Compound	Symmetry	System	Functional	Remark	top zone-centre optical mode [cm^-1]
ordered MgS$_{0.8}$Te$_{0.2}$	No. 119	biaxial ε$_∥$ = +1%, (001) plane	r2SCAN+D3(BJ)-ATM	without LO-TO splitting	387